Computed values

At the r2SCAN with HSE06 band edges level, AlN(10-10) covered by Mo2S3 (remark: this method failed its lab check) shows an n-type barrier height of 3.48 eV and a p-type barrier height of 2.12 eV.
According to r2SCAN+rVV10, Pm-3m BaSnO3(110) on P41212 SiO2(100) has a closest atomic contact across the interface of 1.62 Å.
At the r2SCAN with HSE06 band edges level, InGaAs2(110) covered by Nb2Se (remark: this method failed its lab check) shows an n-type barrier height of 0.02 eV and a p-type barrier height of 0.50 eV.
According to r2SCAN+rVV10, a TiSe2 contact to ML SnS has an unrelaxed work of separation W_sep of 0.341 J/m^2, an interfacial spacing of 3.169 Å, a work function Φ of the contact of 5.512 eV and a change in E_vac after adding the 2D layer of -0.614 eV.